| compound | system | method | remark | A_iso(⁶⁹Ga) [MHz] | dipolar hyperfine coupling T(⁶⁹Ga) (A∥ = A_iso + 2T) [MHz] |
|---|---|---|---|---|---|
| wurtzite gallium(III) nitride | Co interstitial (Co_i), charge +1, spin 1, about C3v symmetry, nucleus: Ga with 4 N at 1.94 to 1.95 Å, 4.06 Å from the atom with the most spin, mean of 3 alike | hybrid DFT (HSE06) | the isotropic part lacks core polarization | 43.0 | 2.36 |